Co5CuAl4 (P4/mmm), at 10 GPa by PBEsol => volume 10.7 Å³ per atom